Calculated properties

A sheet of ZrSnS4 in P2/m, No. 10 (layer number N = 1) was studied in HSE06, where its calculated lowest direct band-gap energy E_dir equals 1.808 eV.
Within PET-OMAD-S (machine-learned potential), a (100) slab of lautite (CuAsS) (16.9 Å slab) is found to have a surface energy of 0.4 J/m^2.
Within BLYP, a ScTaAl2(100) slab in Pmn2_1, No. 31 (5.7 Å slab) is found to have a work function φ of 3.1 eV.
The point defect Br_S (site 3 of 3) in Mo4S3Te5 in Pm, No. 6 (substitution level 1/6) was studied in RPBE (remark: doubtful: it includes the strain energy of another functional's geometry), where its ΔE_sub equals 1.5 eV.
Within r2SCAN, a neutral S vacancy (site 1 of 2) in a sheet of Ga4TeSeS2 (32-atom cell) (remark: doubtful) is found to have an ionisation energy of 5.7 eV.
A neutral Nb vacancy in Ta2NbN3 in P-6 (36-atom cell) was studied in PBE, where its mean density of states in a window of roughly ±0.4 eV centred on EF equals 0.202 states/eV per atom.
Within PBE, the point defect Br_Se (next to 3 Be and 1 Zn) in BeZnSe2 in P3m1, No. 156 (substitution level 1/18) is found to have a unit-cell parameter a of 3.874 Å, a c-axis lattice parameter of 6.418 Å, a mean distance between the dopant and its 4 nearest neighbours of 2.633 Å and a lattice volume change on a per-atom basis of 1.918 %.
A sheet of SnSSe in C2/m, No. 12 (2-layer slab) was studied in r2SCAN+D3(BJ), where its ionisation energy equals 6.5 eV.
Within PBE, the point defect Na_Mg (site 2 of 2) in Mg4ZrN4 in P-43m, No. 215 (substitution level 1/16) (remark: doubtful: the moment doesn't fit the electron count, so bands are partly filled on this k-mesh) is found to have a net μ_spin per cell of 0.550 μ_B and a largest atomic spin magnetic moment of 0.039 μ_B.
LiSbSn2O6 in R3, No. 146 was studied in LDA+U, where its volume equals 12 Å^3/atom.
HfTiN2 in Pmmn, No. 59 was studied in PW91 (remark: doubtful: it includes the strain energy of another functional's geometry), where its E_f equals -1.8 eV/atom.
Within r2SCAN, a (010) slab of niobium pentoxide (Nb2O5) in Pmmn, No. 59 (6.5 Å slab) is found to have a surface energy of 0.8 J/m^2.
Sc2In4AlGaN8 in Amm2 was studied in PBE (remark: doubtful: the cells may differ in a second way, such as a distortion that only some of them made, so their differences needn't come from the stated change), where its mean nearest-neighbour (NN) distance of aluminum for a coordination number of 6 equals 2.192 Å.
Within PW91, the (11-20) surface of InGaTe2 in R-3m (6.3 Å film) is found to have a calculated band gap of 0.0 eV.
In experiments on CuSbS2 (Pnma), the optical gap is 1.5 eV (surface oxidised to antimony oxide, optical measurements). Within PBEsol0, chalcostibite CuSbS2 in Pnma is found to have a calculated maximum gap around the Fermi energy of 2.213 eV and a calculated energy separation between the highest filled and lowest empty states of 2.213 eV.
a TaMoGe2Si2(100) slab in C2/m, No. 12 (4.1 Å slab) was studied in PBEsol, where its mean density of states in a window of roughly ±0.2 eV centred on EF equals 0.815 states/eV per atom.
Experimentally, Al0.5In0.5N (alloy, wurtzite, P63mc) has an optical gap of 2.56 eV (film, sputtered on sapphire, degenerate n-type 10^20-10^21 cm-3, Burstein-Moss shifted). Within revTPSS, AlInN2 in Cm, No. 8 is found to have a calculated maximum gap around the Fermi energy of 0.999 eV and a calculated energy separation between the highest filled and lowest empty states of 0.999 eV.
Within GFN1-xTB (tight binding), WHfMo2S5Se3 in Pm, No. 6 (remark: doubtful: it relaxed to a cell whose proportions differ from the given one's by over 8%) is found to have a volume of 19 Å^3/atom.
Within PET-OMat-S (machine-learned potential), an Al2PAs(110) slab in Pmn2_1, No. 31 (13.6 Å slab) is found to have a surface energy of 0.7 J/m^2.
Within PBE, a 4H-silicon carbide(10-10) slab in P6_3mc, No. 186 (8.0 Å slab, dangling bonds saturated with H) is found to have a distance between the slab's top and bottom atomic planes, not counting H of 7.114 Å and a shortest distance between non-H atoms of 1.883 Å.
Within LDA, the point defect Sb_Al (q = 0) in InAlAsSb in P3m1, No. 156 (36-atom supercell, referenced to the pure elements) is found to have an E_form of 1.4 eV.
Within r2SCAN, Zr3N2 in C2/m, No. 12 is found to have a unit-cell parameter a of 5.654 Å, a unit-cell edge length b of 3.265 Å, a c-axis lattice parameter of 8.113 Å, a volumetric mass density of 6.878 g/cm^3, a mean nearest-neighbour (NN) spacing of 2.296 Å and a mean nearest-neighbour (NN) distance of zirconium for a coordination number of 3 of 2.301 Å.
A (001) slab of wulfenite (lead molybdate) (9.0 Å slab) was studied in PBE, where its electron affinity (EA) equals 4.5 eV.
Within WC, In5PAs4 in R3m, No. 160 (remark: doubtful: it includes the strain energy of another functional's geometry) is found to have an E_f of -0.2 eV/atom.